| Compound | Symmetry | Functional | Result |
|---|---|---|---|
| Tl2InCrF6 | #225 | r²SCAN+U | D_calc 6.51 g/cm³; energy relative to competing phases 35 meV atom⁻¹ |
| Tm2Pt2Sn | #127 | PBE | D_calc 13.07 g/cm³; energy relative to competing phases 25 meV atom⁻¹; density of states at the Fermi level 0.47 per eV per atom |
| Cr2CoIr2B4 | Cmmm | r2SCAN | calculated E_gap 0.00 eV |
| Cd3ZnTe2Se2 | #4 | r2SCAN | E_form -0.66 eV atom⁻¹ |